Ir (Fm-3m), Nb randomly substituted for Ir, 12.0 per 100 lattice sites / r²SCAN on PBEsol geometries / approximate Ir share of the projected DOS at the Fermi level 92 % / approximate Nb share of the projected DOS at the Fermi level 8 %